DFT results

An O atom (bonded to 2 Ga and 1 Zn; 2.32 Å from the defect) at interstitial H (charge +1; as a hydroxyl; nearest metals Ga at 2.4 Å, Ga at 2.5 Å, Zn at 2.7 Å, Ga at 3.0 Å and Ga at 3.1 Å) in InGaZnO4 in the amorphous phase was studied in r²SCAN (remark: not checked against measurements; a learned potential made the glass; without the cell's charged background, about 0.2 eV higher per unit of positive charge; with the core hole its sign may differ), where its initial-state O 1s binding-energy shift (relative to its element's mean in the defect-free film) equals 0.08 eV and its initial-state O 1s binding-energy shift (relative to the same atom without the defect) equals -0.05 eV.

Within transition-state theory on HSE06-D3(BJ)//r2SCAN+rVV10, MoO2Cl2 adsorbed on a full inhibitor layer of 2,2,6,6-tetramethyl-3,5-heptanedione (enol) (bound by Hthd + OH* → C11H19O2* + H2O; 1.4 per nm²) on amorphous SiO2 surface bearing 4.1 OH groups per nm² (1.45 nm² surface unit cell, gas-phase pressure of 10 Pa) (remark: not checked against measurements; one patch of a glass that a learned potential made; the reference layer relaxed to a lower form; the slab has a lower form; with estimated vibrations) is found to have a log10 of the equilibrium fractional coverage by the intact molecule, ignoring reactions (400 °C) of -8.1.